## Rb2KTaOS3 (Cm), gap: HSE06, wavelength: 1064, thickness: 500
r2SCAN with independent particles and HSE06's gap, where absorption reaches 1 per μm results
E(α = 1 μm⁻¹): 3.95 eV

## Mg2ZnBN3 (P-6m2)
r2SCAN+rVV10 with independent particles and HSE06's gap, where absorption reaches 1 per μm results
E(α = 1 μm⁻¹): 2.14 eV

## Ta2Pt3S8 (Pbam)
an independent-particle absorption spectrum (r2SCAN, shifted to HSE06's gap) results
remark: by direct transitions alone, 0.22 eV above the indirect gap
E(α = 1 μm⁻¹): 1.48 eV

## K2SnS3 (Cmc21), gap: HSE06, wavelength: 589, thickness: 500
r2SCAN+rVV10 with independent particles and HSE06's gap, where absorption reaches 1 per μm results
E(α = 1 μm⁻¹): 2.63 eV